First-principles data

formula  system  functional  remark  result
amorphous InGaZnO4 (cooled at 3 K/ps)  O atom (bonded to 1 In, 1 Ga and 1 Zn; 3.56 Å from the defect) at an O vacancy with one H 2.1 Å away (charge -1; as H on metal; the missing O was bonded to 2 In, 1 Ga and 1 Zn; the metals nearest to the vacant site are In at 1.3 Å, In at 2.1 Å, Ga at 2.3 Å, Zn at 2.7 Å and Ga at 3.4 Å)  LAK on r2SCAN geometries  such values missed their lab check; a learned potential made the glass; metals trap two of the electrons, and in HSE06 such forms are almost never as stable as charge +1  quadrupole coupling C_Q of ¹⁷O 4.76 MHz
hexagonal La$_2$O$_3$  Sr-Si pair (Sr$_\text{La}$–Si$_\text{La}$), charge +1, spin 1/2, about C1 symmetry, nucleus: La with 7 O at 2.33 to 2.69 Å, 2.61 Å from the atom with the most spin  HSE  a lower, rearranged state exists; the isotropic part lacks core polarization  isotropic ¹³⁹La hyperfine coupling a 11.0 MHz; axial ¹³⁹La hyperfine coupling b (A∥ = a + 2b) 30.5 MHz